Computed values

germanium monoxide (Pca21, orthorhombic), nitrogen atom occupying an oxygen lattice site (N_O), at the defect's most favorable μ limit / r2SCAN+rVV10 with HSE06 band edges (remark: further charges may be stable) / formation energy with Fermi level in mid gap 0.99 eV